Simulation summary

compound; case; method; remark; average cation–F bond length for surface F coordinated to 1 cation [Å]; mean q_Bader of surface F bound to 1 cation [e]; average metal–nitrogen bond distance for surface N bonded to 3 cations [Å]; mean Bader charge of 3-coordinate nitrogen at the surface [e]; mean bond distance from surface NH to its 3 neighbouring cations [Å]; average Bader charge of surface NH bonded to 3 cations [e]
free-standing (110) thin film of cubic zinc blende GaN (space group F-43m), 10 cation layers thick; 2×2 slab with HF adsorbed on both sides, 3 per 57 Å² on each, indexed to a 4.5 × 4.5 × 4.5 Å cell; r2SCAN+rVV10; not checked against measurements; 1.79; -0.75; 1.86; -1.49; 1.94; -1.03